First-principles data

[r2SCAN] Ba2In3Sn in Cm: unscreened plasma energy of free electrons = 2.38 eV, least unscreened plasma energy over polarisations = 1.89 eV, lowest plasmon = 10.41 eV, sunlight absorbed by an opaque piece = 47 %, daylight through a 10 nm film = 20 %, width of hyperbolic range = 0.00 eV
[r2SCAN+rVV10] orthorhombic (NH4)2MoS4 in #62: mean electron effective mass = 1.20 electron masses